Calculated properties

Within HSE06-D3(BJ)//r2SCAN+rVV10 with a ωB97M-V cluster correction, the etch step (*CH2)(*O)2SiF + HF(g) + HF(g) → (*CH2)(*O)SiF2 + *OH + HF(g) (HF breaking the Si-O back bond, with a second HF as the proton's relay; CH2 in place of one of the site's O neighbours) on low-cristobalite SiO₂(101) carrying 4.9 single silanol (≡Si–OH) sites per nm² (A_cell = 1.63 nm²) (remark: not checked against measurements) is found to have a total binding energy of the two coadsorbed reactants relative to the free molecules and surface (negative if bound) of -1.28 eV, an overall reaction energy (isolated reactants to isolated products) of 0.17 eV and a ΔE (separated reactants → adsorbed products) of -0.33 eV. The etch step (*Ge)2Ge(OH)2 + H2O(g) + H2O(g) → (*Ge)Ge(OH)3 + *GeH + H2O(g) (H2O breaking the Ge-Ge back bond, with a second H2O as the proton's relay; once the site has reacted with 1 H2O) on (100)-(2×1) Si₀.₅Ge₀.₅ with one H on each dimer atom (1.22 nm² slab cell) was studied in ωB97M-V//r2SCAN+rVV10 (remark: not checked against measurements; one random arrangement of the alloy), where its total binding energy of the two co-adsorbed molecules before reaction (negative if bound) equals -1.03 eV, its overall reaction energy, separated reactants to separated products equals 0.27 eV, its overall reaction energy at the most favorable site found, separated reactants to separated products equals 0.12 eV, its ΔE_rxn (separated reactants → adsorbed products, before desorption) equals -0.24 eV and its reaction energy of the product desorption step equals 0.51 eV. The etch step (*Si)3Si(CH3) + H2O(g) + H2O(g) → (*Si)2Si(CH3)(OH) + *SiH + H2O(g) (H2O breaking the Si-Si back bond, with a second H2O as the proton's relay) on (111)-oriented Si with 100% of its top-layer atoms carrying one CH₃ apiece (A_cell = 1.15 nm²) was studied in HSE06-D3(BJ)//r2SCAN+rVV10 with a CCSD(T) cluster correction (remark: not checked against measurements), where its total binding energy of the two coadsorbed reactants relative to the free molecules and surface (negative if bound) equals -0.42 eV, its overall reaction energy (isolated reactants to isolated products) equals 0.90 eV, its ΔE (separated reactants → adsorbed products) equals 0.61 eV and its energy required to desorb the volatile reaction product equals 0.28 eV. Within RPBE//r2SCAN+rVV10, the etch step *HfCl2 + *O + HF(g) + HF(g) → *HfCl2-F + *O-H + HF(g) (HF splitting its H-F bond over HfCl2 and O, with a second HF as the proton's relay) on chlorinated m-HfO₂(1̄11), terminal Cl 2.3 nm⁻², bridging Cl 6.9 nm⁻² (at a site where one Hf atom starts bonded to O at 1.98, O at 2.03, O at 2.06, O at 2.17, O at 2.31, Cl at 2.42, Cl at 2.73 Å, 1.31 nm² cell) (remark: not checked against measurements; includes the strain of a crowded layer) is found to have a total binding energy of the two co-adsorbed molecules before reaction (negative if bound) of -0.24 eV, an overall reaction energy, separated reactants to separated products of 1.42 eV, an overall reaction energy at the most favorable site found, separated reactants to separated products of -0.27 eV and a ΔE_rxn (separated reactants → adsorbed products, before desorption) of 1.20 eV. The etch step *Ti + *OH + HCl(g) + H2O(g) → *Ti-Cl + H2O(g) + H2O(g) (HCl turning OH into H2O, with H2O as the proton's relay) on hydroxylated anatase TiO₂ (001) surface, 4.7 terminal OH nm⁻² (1.28 nm² slab cell) was studied in RPBE//r2SCAN+rVV10 (remark: not checked against measurements), where its total binding energy of the two co-adsorbed molecules before reaction (negative if bound) equals -0.55 eV, its overall reaction energy, separated reactants to separated products equals -0.06 eV, its ΔE_rxn (separated reactants → adsorbed products, before desorption) equals -0.37 eV and its energy to desorb both gaseous products equals 0.31 eV. The etch step (*Ge)3GeH + HF(g) + HF(g) → (*Ge)3GeF + HF(g) + H2(g) (HF replacing H, with a second HF as the proton's relay) on Ge(111) surface with each topmost Ge atom bonded to one H atom (A_cell = 1.25 nm²) was studied in HSE06-D3(BJ)//r2SCAN+rVV10 (remark: not checked against measurements), where its total binding energy of the two coadsorbed reactants relative to the free molecules and surface (negative if bound) equals -0.48 eV, its overall reaction energy (isolated reactants to isolated products) equals -0.23 eV, its ΔE (separated reactants → adsorbed products) equals -0.70 eV and its ΔE_des for removal of both gas-phase products equals 0.47 eV. The etch step *Ga + *OH + HF(g) + H2O(g) → *Ga-F + H2O(g) + H2O(g) (HF turning OH into H2O, with H2O as the proton's relay, with its F going to Ga) on a-InGaZnO₄ with 6.9 OH/nm² (1.16 nm² slab cell) was studied in RPBE//r2SCAN+rVV10 (remark: not checked against measurements; one patch of a glass that a learned potential made; the surface is metastable, as it has a lower form), where its total binding energy of the two co-adsorbed molecules before reaction (negative if bound) equals -1.11 eV, its overall reaction energy, separated reactants to separated products equals -0.53 eV, its overall reaction energy at the most favorable site found, separated reactants to separated products equals -0.43 eV, its ΔE_rxn (separated reactants → adsorbed products, before desorption) equals -0.72 eV and its energy to desorb both gaseous products equals 0.19 eV. The etch step (*N)3Si(NH2) + HF(g) + H2O(g) → (*N)2SiF(NH2) + *NH + H2O(g) (HF breaking the Si-N back bond, with H2O as the proton's relay) on a-Si₃N₄ surface at coverages of 4.3 nm⁻² for NH₂ and 4.3 nm⁻² for NH (Si site with initial Si-N bond lengths of 1.72, 1.75, 1.77 and 1.77 Å, cleavage of the 1.77 Å bond, 1.16 nm² surface cell) was studied in RPBE//r2SCAN+rVV10 (remark: not checked against measurements; one patch of a glass that a learned potential made; one site of one small amorphous model; the surface is metastable, as it has a lower form), where its total binding energy of the two coadsorbed reactants relative to the free molecules and surface (negative if bound) equals -0.68 eV. The etch step *Al + *NH2 + HF(g) + H2O(g) → *Al-F + H2O(g) + NH3(g) (HF turning NH2 into NH3, with H2O as the proton's relay) on AlN(101̄0) with coadsorbed NH₂ (one on each surface Al) and H (one on each surface N) (A_cell = 0.93 nm²) was studied in RPBE//r2SCAN+rVV10 (remark: not checked against measurements), where its total binding energy of the two coadsorbed reactants relative to the free molecules and surface (negative if bound) equals -0.71 eV, its overall reaction energy (isolated reactants to isolated products) equals -1.56 eV, its ΔE (separated reactants → adsorbed products) equals -0.48 eV and its ΔE_des for removal of both gas-phase products equals -1.08 eV. Within RPBE//r2SCAN+rVV10, the etch step (*NH)(*O)SiF2 + HF(g) + H2O(g) → (*O)SiF3···*NH2 + H2O(g) (HF adding across the Si-N back bond, with H2O as the proton's relay; once the site has reacted with 1 HF) on a-Si₂N₂O slab carrying 1.7 NH₂, 3.4 OH and 3.4 NH per nm² of surface (reaction at the Si initially bound to F, F, O and N at 1.58, 1.60, 1.62 and 1.68 Å, respectively, 1.18 nm² slab cell) (remark: not checked against measurements; one patch of a glass that a learned potential made; one site of one small amorphous model; the surface is metastable, as it has a lower form) is found to have a total binding energy of the two coadsorbed reactants relative to the free molecules and surface (negative if bound) of -0.54 eV.